At the r²SCAN level, La solute atom at an Ti lattice site near the I2 SF on (0001) of Ti (P6₃/mmc) shows a d_min(La–X) at the site nearest the fault plane, X = any neighboring atom of 2.996 angstrom, a nearest-neighbor distance of La far from the fault of 3.026 angstrom and a ΔV_rel at a site remote from the fault plane of 13.0 Å³.